First-principles data

Task: estimate the TASK result for interstitial H in the Al2O3/Si(001) interface region (3.7 Å into the Si from interface 1, the upper (001) face of Si against Al2O3, bonded to 2 Si at charge +1, bonded to 1 Si at charge -1) (remark: one site in one model; its depth differs with its charge; the same calculation in HSE06 missed its lab check).
Answer: energy of the +1/0 charge transition level above the valence-band maximum of silicon 0.56 eV

Q: What does binary-encounter-Bethe (BEB) theory on G0W0 levels//ωB97X-D3(BJ) give for gaseous Ir(PMe3) (name: (trimethylphosphine)iridium) (remark: not checked against measurements)?
A: The total EI cross section (8 eV) is 0.739 Å², the total EI cross section (10 eV) is 2.70 Å², the total EI cross section (12 eV) is 4.51 Å², the total EI cross section (15 eV) is 7.51 Å², the total EI cross section (20 eV) is 12.7 Å² and the total EI cross section (30 eV) is 19.2 Å².